First-principles data

compound  space group  system  functional  remark  result
W(C6H6)2(g) + 2 SiH3CH3(g) → WSi2(s) + 7 C2H2(g) + 5 H2(g)  -  -  optB88-vdW//rev-vdW-DF2  this method missed its lab check, putting depositions too far uphill  ΔEel for the reaction 14.41 eV; reaction Gibbs energy at 200 °C with all gaseous species at partial pressures of 1 bar 7.03 eV; reaction Gibbs energy at 300 °C with all gaseous species at partial pressures of 1 bar 5.72 eV; reaction Gibbs energy at 400 °C with all gaseous species at partial pressures of 1 bar 4.38 eV
P21/c Hf0.5Zr0.5O2 with 18.8% of the cations replaced by Cr, charge-balanced by O vacancies at 4.69% site concentration  -  stress-free, one quasi-random Hf13Zr13Cr6O61 cell  DFT-PBEsol  not checked against measurements  computed band-gap energy (counting any defect levels) 0.3 eV
reaction Mo((CH3)3CNH)(NH3)* → Mo((CH3)3CNH)(NH2)* + H* on Mo/N-terminated β-Mo2N(001)  -  -  harmonic transition-state theory on rev-vdW-DF2  this method missed its lab check on barriers; the program warned about an electronic state  200 °C forward rate constant, log10(k/s⁻¹) 8.3; 300 °C forward rate constant, log10(k/s⁻¹) 9.0; 400 °C forward rate constant, log10(k/s⁻¹) 9.5; log10 kb (s⁻¹ per site, unit coverages) at 300 °C -1.8
Al  Fm-3m  Ta-O pair (Ta on Al's site and interstitial O), 108-site supercell, 3.49 Å apart, sharing 2 host neighbours, O beside 4 Al  PBEsol on rescaled r²SCAN geometries  not checked against measurements; takes r2SCAN's k-mesh correction, which is too large for this functional; the interaction reaches far, so further shells and periodic images may matter; may not be converged with the k-mesh  binding energy of the complex (positive if association is favoured) -0.013 eV